When Ti2IBrCl2 (space group Pmn21) is calculated with HSE06, the largest sphere-integrated Ti moment magnitude is 1.56 μ_B.

We ran HSE06 on Nb7S12 (space group C2/m) and found that its largest sphere-integrated Nb moment magnitude is 0.82 μ_B.

When Cs2TlRuI6 (space group R-3) is calculated with HSE06, the largest sphere-integrated Ru moment magnitude is 0.89 μ_B.

When MgZnMnSiO6 (space group Cmce) is calculated with HSE06, the largest sphere-integrated Mn moment magnitude is 2.54 μ_B and the largest sphere-integrated O moment magnitude is 0.13 μ_B.